DFT results

* ordered Sc2AsTe0.5Se0.5 (space group P2/m, No. 10): DFT (r2SCAN) states at the Fermi level per eV per atom of its element (Sc 3d) 0.80, states at the Fermi level per eV per atom of its element (As 4s) 0.004, states at the Fermi level per eV per atom of its element (As 4p) 0.057, states at the Fermi level per eV per atom of its element (Te 5s) 0.003, states at the Fermi level per eV per atom of its element (Te 5p) 0.082, states at the Fermi level per eV per atom of its element (Se 4p) 0.068
* YV6Sn4Ge2 (space group P6/mmm): DFT (r2SCAN) states at the Fermi level per eV per atom of its element (Y 4d) 0.36, states at the Fermi level per eV per atom of its element (V 3d) 0.77, states at the Fermi level per eV per atom of its element (Sn 5s) 0.009, states at the Fermi level per eV per atom of its element (Sn 5p) 0.13, states at the Fermi level per eV per atom of its element (Ge 4s) 0.004, states at the Fermi level per eV per atom of its element (Ge 4p) 0.086
* SnPt2Sc (space group Fm-3m, No. 225): DFT (r2SCAN) states at the Fermi level per eV per atom of its element (Sc 3d) 0.52, states at the Fermi level per eV per atom of its element (Pt 5d) 0.31, states at the Fermi level per eV per atom of its element (Sn 5s) 0.067, states at the Fermi level per eV per atom of its element (Sn 5p) 0.37
* Ba6BiS2I3 (space group C2/m): r2SCAN+rVV10 states at the Fermi level per eV per atom of its element (Ba 5d) 0.69, states at the Fermi level per eV per atom of its element (Bi 6s) 0.001, states at the Fermi level per eV per atom of its element (Bi 6p) 0.062, states at the Fermi level per eV per atom of its element (S 3p) 0.023, states at the Fermi level per eV per atom of its element (I 5p) 0.032
* Au3Sr (space group Pmmm, No. 47): DFT (r2SCAN) states at the Fermi level per eV per atom of its element (Sr 4d) 0.24, states at the Fermi level per eV per atom of its element (Au 5d) 0.046
* PtScSi3 (space group P2/m, No. 10): DFT (r2SCAN) states at the Fermi level per eV per atom of its element (Sc 3d) 0.53, states at the Fermi level per eV per atom of its element (Pt 5d) 0.10, states at the Fermi level per eV per atom of its element (Si 3p) 0.13
* InZrPt2 (space group Pmmn, No. 59): DFT (r2SCAN) states at the Fermi level per eV per atom of its element (Pt 5d) 0.35, states at the Fermi level per eV per atom of its element (Zr 4d) 0.88, states at the Fermi level per eV per atom of its element (In 5s) 0.042, states at the Fermi level per eV per atom of its element (In 5p) 0.43
* K3Cu2CrCl9 (space group C2/m): r2SCAN+U states at the Fermi level per eV per atom of its element (Cu 3d) 0.25, states at the Fermi level per eV per atom of its element (Cr 3d) 0.005, states at the Fermi level per eV per atom of its element (Cl 3p) 0.033
* MoNb2Ta2Ti4 (space group P-1, No. 2): DFT (r2SCAN) states at the Fermi level per eV per atom of its element (Ti 3d) 1.27, states at the Fermi level per eV per atom of its element (Ta 5d) 0.89, states at the Fermi level per eV per atom of its element (Nb 4d) 1.14, states at the Fermi level per eV per atom of its element (Mo 4d) 0.45
* NbMg2B6 (space group P6/mmm, No. 191): DFT (r2SCAN) states at the Fermi level per eV per atom of its element (Nb 4d) 0.57, states at the Fermi level per eV per atom of its element (B 2p) 0.13
* Pt3MnCa2Si4 (space group P-4m2, No. 115): DFT (r2SCAN) states at the Fermi level per eV per atom of its element (Ca 3d) 0.34, states at the Fermi level per eV per atom of its element (Mn 3d) 0.68, states at the Fermi level per eV per atom of its element (Pt 5d) 0.26, states at the Fermi level per eV per atom of its element (Si 3p) 0.42
* Pd12SrSi6 (space group R-3m, No. 166): DFT (r2SCAN) states at the Fermi level per eV per atom of its element (Sr 4d) 0.74, states at the Fermi level per eV per atom of its element (Pd 4d) 0.25, states at the Fermi level per eV per atom of its element (Si 3p) 0.49
* Ru3SrO9 (space group P21/m, No. 11): DFT (r2SCAN) states at the Fermi level per eV per atom of its element (Sr 4d) 0.023, states at the Fermi level per eV per atom of its element (Ru 4d) 0.66, states at the Fermi level per eV per atom of its element (O 2p) 0.32
* SnGaHf4C2 (space group P-6m2, No. 187): DFT (r2SCAN) states at the Fermi level per eV per atom of its element (Hf 5d) 0.39, states at the Fermi level per eV per atom of its element (Ga 4s) 0.018, states at the Fermi level per eV per atom of its element (Ga 4p) 0.17, states at the Fermi level per eV per atom of its element (Sn 5s) 0.017, states at the Fermi level per eV per atom of its element (Sn 5p) 0.16, states at the Fermi level per eV per atom of its element (C 2p) 0.035
* Al4MnY (space group Pmma, No. 51): DFT (r2SCAN) states at the Fermi level per eV per atom of its element (Y 4d) 0.32, states at the Fermi level per eV per atom of its element (Mn 3d) 0.78, states at the Fermi level per eV per atom of its element (Al 3p) 0.15
* Sm3Os2O10 (space group P-1): DFT (r2SCAN) states at the Fermi level per eV per atom of its element (Sm 5d) 0.048, states at the Fermi level per eV per atom of its element (Os 5d) 0.74, states at the Fermi level per eV per atom of its element (O 2p) 0.14